First-principles data

Task: estimate the ωB97M-V//r2SCAN+rVV10 result for the reaction Ga(NMe3)* + NMe3(g) → Ga(NMe3)2* at a top Ga atom (originally bonded to 5 F) on 5-fold site on the GaF₃(011̄2) surface (surface unit cell of 2.01 nm²) (remark: not checked against measurements; a state may be metastable).
Answer: reaction energy of the ligand's uptake 0.72 eV

Task: estimate the RPBE//r2SCAN+rVV10 result for the reaction Zr(SCH3)* + F* + CH3SH(g) → Zr(SCH3)2* + HF(g) at a top Zr atom (originally bonded to 6 F; already out on the surface, 6.4 Å from its lattice site) on fluorinated monoclinic ZrO2(-111), with 18.0 F per nm² (in a rebuilt form of the surface, 1.33 nm² cell) (remark: not checked against measurements; a state may be metastable; includes a rearrangement of the surface; the surface has many rebuilt forms, and lower ones may exist; the surface is metastable, as it has a lower form).
Answer: reaction energy of the ligand's uptake 0.45 eV